First-principles data

With G0W0@r²SCAN (with r²SCAN's spin-orbit coupling added), we obtain for cubic MoSCl (space group F-43m, No. 216) a calculated smallest direct gap from G0W0 with spin-orbit coupling of 1.78 eV and a calculated energy difference between the lowest direct and fundamental quasiparticle gaps (G₀W₀ including spin–orbit coupling) of 0.00 eV.
Calculations on triclinic PbAgTlAs2S5 (space group P-1, No. 2) with G0W0@r²SCAN (with r²SCAN's spin-orbit coupling added) yield a calculated smallest direct gap from G0W0 with spin-orbit coupling of 2.39 eV and a calculated energy difference between the lowest direct and fundamental quasiparticle gaps (G₀W₀ including spin–orbit coupling) of 0.22 eV.
With G0W0@r²SCAN (with r²SCAN's spin-orbit coupling added), we obtain for triclinic NbZr2BiO8 (space group P-1, No. 2) a calculated smallest direct gap from G0W0 with spin-orbit coupling of 4.41 eV and a calculated energy difference between the lowest direct and fundamental quasiparticle gaps (G₀W₀ including spin–orbit coupling) of 0.17 eV.
Calculations on coesite (silicon dioxide) (space group C2/c, No. 15) with G0W0@r²SCAN yield a calculated smallest direct gap from G0W0 with spin-orbit coupling of 9.75 eV and a calculated energy difference between the lowest direct and fundamental quasiparticle gaps (G₀W₀ including spin–orbit coupling) of 0.21 eV.
Calculations on orthorhombic AlZnAsSe (space group Pmm2, No. 25) with G0W0@r²SCAN (with r²SCAN's spin-orbit coupling added) yield a calculated smallest direct gap from G0W0 with spin-orbit coupling of 2.27 eV and a calculated energy difference between the lowest direct and fundamental quasiparticle gaps (G₀W₀ including spin–orbit coupling) of 0.00 eV.
With G0W0@r²SCAN (with r²SCAN's spin-orbit coupling added), we obtain for In2ZrSe3 (space group P21/m) a calculated smallest direct gap from G0W0 with spin-orbit coupling of 0.66 eV and a calculated energy difference between the lowest direct and fundamental quasiparticle gaps (G₀W₀ including spin–orbit coupling) of 0.10 eV.
With G0W0@r²SCAN (with r²SCAN's spin-orbit coupling added), we obtain for rhombohedral In2Hg3S6 (space group R3, No. 146) a calculated smallest direct gap from G0W0 with spin-orbit coupling of 1.60 eV and a calculated energy difference between the lowest direct and fundamental quasiparticle gaps (G₀W₀ including spin–orbit coupling) of 0.00 eV.
With G0W0@r²SCAN (with r²SCAN's spin-orbit coupling added), we obtain for cubic La2BaO4 (space group Fd-3m, No. 227) a calculated smallest direct gap from G0W0 with spin-orbit coupling of 5.22 eV and a calculated energy difference between the lowest direct and fundamental quasiparticle gaps (G₀W₀ including spin–orbit coupling) of 0.00 eV.